Relaxed structures from a DFT study of CHCHCHC adsorbed on Rh(100)

They can include metastable forms and reference structures, such as a clean host or a free molecule. Learned potentials proposed many of the starting structures, and made any amorphous part.

A slab (C4H3Rh80), relaxed in rev-vdW-DF2 with the first 48 atoms held:
87
Lattice="10.7803 0 0 0 10.7803 0 0 0 25" pbc="T T F"
Rh 0 0 6
Rh 2.695 0 6
Rh 5.39 0 6
Rh 8.085 0 6
Rh 0 2.695 6
Rh 2.695 2.695 6
Rh 5.39 2.695 6
Rh 8.085 2.695 6
Rh 0 5.39 6
Rh 2.695 5.39 6
Rh 5.39 5.39 6
Rh 8.085 5.39 6
Rh 0 8.085 6
Rh 2.695 8.085 6
Rh 5.39 8.085 6
Rh 8.085 8.085 6
Rh 1.347 1.347 7.906
Rh 4.043 1.347 7.906
Rh 6.738 1.347 7.906
Rh 9.433 1.347 7.906
Rh 1.347 4.043 7.906
Rh 4.043 4.043 7.906
Rh 6.738 4.043 7.906
Rh 9.433 4.043 7.906
Rh 1.347 6.738 7.906
Rh 4.043 6.738 7.906
Rh 6.738 6.738 7.906
Rh 9.433 6.738 7.906
Rh 1.347 9.433 7.906
Rh 4.043 9.433 7.906
Rh 6.738 9.433 7.906
Rh 9.433 9.433 7.906
Rh 0 0 9.811
Rh 2.695 0 9.811
Rh 5.39 0 9.811
Rh 8.085 0 9.811
Rh 0 2.695 9.811
Rh 2.695 2.695 9.811
Rh 5.39 2.695 9.811
Rh 8.085 2.695 9.811
Rh 0 5.39 9.811
Rh 2.695 5.39 9.811
Rh 5.39 5.39 9.811
Rh 8.085 5.39 9.811
Rh 0 8.085 9.811
Rh 2.695 8.085 9.811
Rh 5.39 8.085 9.811
Rh 8.085 8.085 9.811
Rh 4.045 1.349 11.734
Rh 6.739 1.343 11.732
Rh 9.435 1.342 11.698
Rh 1.359 1.363 11.716
Rh 1.336 4.044 11.745
Rh 4.037 4.041 11.73
Rh 6.734 4.04 11.721
Rh 9.434 4.043 11.742
Rh 1.34 6.736 11.74
Rh 4.035 6.736 11.725
Rh 6.741 6.743 11.73
Rh 9.436 6.736 11.745
Rh 1.345 9.428 11.723
Rh 4.04 9.434 11.732
Rh 6.741 9.444 11.738
Rh 9.425 9.415 11.723
Rh 2.696 0.004 13.541
Rh 8.073 5.372 13.548
Rh 2.688 8.085 13.55
Rh 0.047 0.013 13.646
Rh 5.376 0.001 13.553
Rh 2.695 2.699 13.554
Rh 5.393 2.7 13.55
Rh 8.103 2.685 13.603
Rh 10.769 2.667 13.637
Rh 0.002 5.404 13.566
Rh 2.69 5.395 13.554
Rh 5.388 5.388 13.55
Rh 8.048 8.046 13.556
Rh 5.374 8.079 13.551
Rh 10.722 8.142 13.668
Rh 8.03 10.737 13.715
C 9.454 1.342 14.566
C 10.301 9.516 15.125
C 8.762 0.621 15.615
C 8.991 9.98 15.614
H 0.272 9.312 15.915
H 8.049 1.09 16.301
H 8.399 9.352 16.292

A slab (C4H3Rh80), relaxed in rev-vdW-DF2 with the first 48 atoms held:
87
Lattice="10.7803 0 0 0 10.7803 0 0 0 25" pbc="T T F"
Rh 0 0 6
Rh 2.695 0 6
Rh 5.39 0 6
Rh 8.085 0 6
Rh 0 2.695 6
Rh 2.695 2.695 6
Rh 5.39 2.695 6
Rh 8.085 2.695 6
Rh 0 5.39 6
Rh 2.695 5.39 6
Rh 5.39 5.39 6
Rh 8.085 5.39 6
Rh 0 8.085 6
Rh 2.695 8.085 6
Rh 5.39 8.085 6
Rh 8.085 8.085 6
Rh 1.347 1.347 7.906
Rh 4.043 1.347 7.906
Rh 6.738 1.347 7.906
Rh 9.433 1.347 7.906
Rh 1.347 4.043 7.906
Rh 4.043 4.043 7.906
Rh 6.738 4.043 7.906
Rh 9.433 4.043 7.906
Rh 1.347 6.738 7.906
Rh 4.043 6.738 7.906
Rh 6.738 6.738 7.906
Rh 9.433 6.738 7.906
Rh 1.347 9.433 7.906
Rh 4.043 9.433 7.906
Rh 6.738 9.433 7.906
Rh 9.433 9.433 7.906
Rh 0 0 9.811
Rh 2.695 0 9.811
Rh 5.39 0 9.811
Rh 8.085 0 9.811
Rh 0 2.695 9.811
Rh 2.695 2.695 9.811
Rh 5.39 2.695 9.811
Rh 8.085 2.695 9.811
Rh 0 5.39 9.811
Rh 2.695 5.39 9.811
Rh 5.39 5.39 9.811
Rh 8.085 5.39 9.811
Rh 0 8.085 9.811
Rh 2.695 8.085 9.811
Rh 5.39 8.085 9.811
Rh 8.085 8.085 9.811
Rh 1.339 1.347 11.741
Rh 9.435 1.348 11.732
Rh 4.025 1.366 11.716
Rh 6.741 1.354 11.694
Rh 1.343 4.041 11.73
Rh 6.736 4.049 11.738
Rh 9.428 4.035 11.735
Rh 4.037 4.055 11.722
Rh 1.352 6.742 11.733
Rh 4.05 6.744 11.744
Rh 9.436 6.723 11.731
Rh 1.356 9.428 11.741
Rh 4.05 9.43 11.741
Rh 6.741 9.42 11.722
Rh 9.444 9.424 11.716
Rh 6.735 6.737 11.754
Rh 2.68 0.004 13.549
Rh 5.337 0.015 13.57
Rh 2.696 2.705 13.55
Rh 5.396 2.7 13.621
Rh 8.072 2.661 13.645
Rh 10.772 2.698 13.556
Rh 2.699 5.391 13.553
Rh 5.38 5.385 13.559
Rh 8.095 5.365 13.553
Rh 10.778 5.387 13.553
Rh -0.001 8.076 13.55
Rh 2.716 8.081 13.563
Rh 8.093 8.084 13.614
Rh 8.09 10.753 13.631
Rh 10.771 10.774 13.551
Rh 5.441 8.142 13.7
C 6.714 1.398 14.558
C 6.815 8.626 15.145
C 6.285 0.358 15.447
C 7.251 9.983 15.479
H 6.902 7.849 15.928
H 5.515 0.488 16.224
H 8.054 10.053 16.232

A slab (C4H3Rh80), relaxed in rev-vdW-DF2 with the first 48 atoms held:
87
Lattice="10.7803 0 0 0 10.7803 0 0 0 25" pbc="T T F"
Rh 0 0 6
Rh 2.695 0 6
Rh 5.39 0 6
Rh 8.085 0 6
Rh 0 2.695 6
Rh 2.695 2.695 6
Rh 5.39 2.695 6
Rh 8.085 2.695 6
Rh 0 5.39 6
Rh 2.695 5.39 6
Rh 5.39 5.39 6
Rh 8.085 5.39 6
Rh 0 8.085 6
Rh 2.695 8.085 6
Rh 5.39 8.085 6
Rh 8.085 8.085 6
Rh 1.347 1.347 7.906
Rh 4.043 1.347 7.906
Rh 6.738 1.347 7.906
Rh 9.433 1.347 7.906
Rh 1.347 4.043 7.906
Rh 4.043 4.043 7.906
Rh 6.738 4.043 7.906
Rh 9.433 4.043 7.906
Rh 1.347 6.738 7.906
Rh 4.043 6.738 7.906
Rh 6.738 6.738 7.906
Rh 9.433 6.738 7.906
Rh 1.347 9.433 7.906
Rh 4.043 9.433 7.906
Rh 6.738 9.433 7.906
Rh 9.433 9.433 7.906
Rh 0 0 9.811
Rh 2.695 0 9.811
Rh 5.39 0 9.811
Rh 8.085 0 9.811
Rh 0 2.695 9.811
Rh 2.695 2.695 9.811
Rh 5.39 2.695 9.811
Rh 8.085 2.695 9.811
Rh 0 5.39 9.811
Rh 2.695 5.39 9.811
Rh 5.39 5.39 9.811
Rh 8.085 5.39 9.811
Rh 0 8.085 9.811
Rh 2.695 8.085 9.811
Rh 5.39 8.085 9.811
Rh 8.085 8.085 9.811
Rh 1.336 1.344 11.739
Rh 4.037 1.344 11.73
Rh 9.438 1.346 11.732
Rh 6.74 1.351 11.721
Rh 1.346 4.045 11.732
Rh 4.044 4.05 11.725
Rh 6.739 4.048 11.73
Rh 9.431 4.04 11.734
Rh 1.353 6.74 11.723
Rh 4.044 6.746 11.74
Rh 6.736 6.749 11.745
Rh 9.417 6.726 11.715
Rh 1.366 9.441 11.723
Rh 4.044 9.43 11.745
Rh 6.736 9.431 11.742
Rh 9.438 9.431 11.698
Rh 5.408 0.012 13.548
Rh 2.695 5.397 13.55
Rh 10.776 5.389 13.541
Rh 2.734 0.037 13.556
Rh 2.701 2.711 13.551
Rh 5.392 2.697 13.55
Rh 8.08 2.692 13.55
Rh 10.779 2.709 13.553
Rh 5.385 5.396 13.554
Rh 8.081 5.39 13.554
Rh 10.766 8.037 13.645
Rh 5.376 8.083 13.566
Rh 8.113 8.096 13.636
Rh 8.094 10.763 13.603
Rh 0.042 0.054 13.715
Rh 2.638 8.143 13.668
C 9.436 9.41 14.566
C 1.262 8.563 15.125
C 0.797 9.871 15.616
C 10.156 10.102 15.615
H 1.469 7.811 15.914
H 9.688 0.035 16.3
H 1.424 10.463 16.296

A slab (C4H3Rh80), relaxed in rev-vdW-DF2 with the first 48 atoms held:
87
Lattice="10.7803 0 0 0 10.7803 0 0 0 25" pbc="T T F"
Rh 0 0 6
Rh 2.695 0 6
Rh 5.39 0 6
Rh 8.085 0 6
Rh 0 2.695 6
Rh 2.695 2.695 6
Rh 5.39 2.695 6
Rh 8.085 2.695 6
Rh 0 5.39 6
Rh 2.695 5.39 6
Rh 5.39 5.39 6
Rh 8.085 5.39 6
Rh 0 8.085 6
Rh 2.695 8.085 6
Rh 5.39 8.085 6
Rh 8.085 8.085 6
Rh 1.347 1.347 7.906
Rh 4.043 1.347 7.906
Rh 6.738 1.347 7.906
Rh 9.433 1.347 7.906
Rh 1.347 4.043 7.906
Rh 4.043 4.043 7.906
Rh 6.738 4.043 7.906
Rh 9.433 4.043 7.906
Rh 1.347 6.738 7.906
Rh 4.043 6.738 7.906
Rh 6.738 6.738 7.906
Rh 9.433 6.738 7.906
Rh 1.347 9.433 7.906
Rh 4.043 9.433 7.906
Rh 6.738 9.433 7.906
Rh 9.433 9.433 7.906
Rh 0 0 9.811
Rh 2.695 0 9.811
Rh 5.39 0 9.811
Rh 8.085 0 9.811
Rh 0 2.695 9.811
Rh 2.695 2.695 9.811
Rh 5.39 2.695 9.811
Rh 8.085 2.695 9.811
Rh 0 5.39 9.811
Rh 2.695 5.39 9.811
Rh 5.39 5.39 9.811
Rh 8.085 5.39 9.811
Rh 0 8.085 9.811
Rh 2.695 8.085 9.811
Rh 5.39 8.085 9.811
Rh 8.085 8.085 9.811
Rh 1.34 1.33 11.723
Rh 4.04 1.343 11.723
Rh 6.735 1.349 11.732
Rh 9.436 1.36 11.739
Rh 1.35 4.038 11.698
Rh 6.741 4.045 11.734
Rh 9.434 4.038 11.732
Rh 4.054 4.059 11.715
Rh 1.349 6.739 11.741
Rh 4.031 6.739 11.745
Rh 6.732 6.736 11.73
Rh 9.429 6.735 11.721
Rh 1.351 9.431 11.745
Rh 4.035 9.431 11.741
Rh 6.73 9.431 11.725
Rh 9.436 9.438 11.73
Rh 5.383 0 13.55
Rh 5.392 2.699 13.541
Rh 10.768 8.068 13.548
Rh 2.743 2.71 13.645
Rh 8.071 2.697 13.553
Rh 0.018 5.381 13.602
Rh 2.684 5.363 13.636
Rh 5.39 5.394 13.554
Rh 8.088 5.396 13.55
Rh 2.697 8.1 13.566
Rh 5.385 8.09 13.554
Rh 8.083 8.084 13.55
Rh 10.743 10.741 13.556
Rh 8.069 10.774 13.551
Rh 2.637 0.058 13.669
Rh 10.726 2.652 13.716
C 1.37 4.039 14.566
C 2.217 1.433 15.125
C 0.908 1.898 15.616
C 0.677 3.32 15.615
H 2.969 1.23 15.916
H 0.317 1.271 16.297
H 10.744 3.788 16.301
